formula, system, theory, remark, log10 of the reactive sticking coefficient at 250 °C
bare TiN(100), "reaction MoO2(acac)2 → C10H13MoO6* + H* (by C-H scission, on the surface's metal atoms; MoO2(acac)2 = bis(acetylacetonato)dioxomolybdenum) at a full inhibitor layer of butanethiol (bound by BuSH → C4H9S* + ½ H2; 5.6 per nm²), 1.78 nm² cell, gas at 10 Pa", transition-state theory on optB88-vdW//r²SCAN+rVV10, "not checked against measurements; from a constrained structure, not a true saddle; the reference layer relaxed to a lower form; with estimated vibrations", -41.7